Computed values

HSE06 run on KY2NbO6 [C2/m] finished: avg. 1NN shell distance (Y site) = 2.374 Å